Simulation summary

Task: estimate the HSE06 with spin-orbit coupling where it matters, over all directions result for Ge3Te2Se (P-3m1).
Answer: me* 0.10 m₀

Q: What does HSE06 with spin-orbit coupling where it matters, over all directions give for MgIn2GeN4 (I-42m)?
A: The me* is 0.18 m₀.

Task: estimate the HSE06 with spin-orbit coupling where it matters, over all directions result for BaB2S4 (Cc).
Answer: me* 1.33 m₀